Calculated properties

Hf$_{3}$Sn$_{2}$Se$_{5}$Te$_{5}$ in P1, neutral selenium self-interstitial, 30-atom supercell, referenced to the pure elements by r²SCAN+D3(BJ) => defect formation energy 0.60 eV
Na$_{2}$ThAg$_{2}$Se$_{4}$ (0 0 1) surface in C2/m, d$_{slab}$ = 6.9 Å by vdW-DF2 => EA 2.95 eV